| Formula | Symmetry | Method | Incompressibility [GPa] |
|---|---|---|---|
| PtAg2Cu3 | P-6m2, hexagonal | HSE06 | 129 |
| Hf2CuIr | Fm-3m, cubic | PBEsol | 184 |
| SrBe2PAs | I4mm, tetragonal | PBEsol | 71 |
| Zr3Pt | Pm-3n, cubic | HSE06 | 140 |
| Hf6N2O | P-31m, trigonal | MACE-MPA-0 (machine-learned potential) | 204 |
| ZrNi3B | Pm-3m, cubic | PBEsol | 203 |
| BeZn3Cd2S4Se2 | P1, triclinic | HSE06 | 68 |
| ordered In0.5Al0.5Te | R-3m, rhombohedral | MACE-MPA-0 (machine-learned potential) | 35 |
| ordered Si0.5Ge0.5O2 | C2221, orthorhombic | r²SCAN | 17 |
| W2TiMoSe8 | P3m1 | rVV10 | 48 |
| Be2Zn2STe3 | P-4m2, tetragonal | PBEsol | 61 |
| KLu2TaO6 | C2/m, monoclinic | PBEsol | 119 |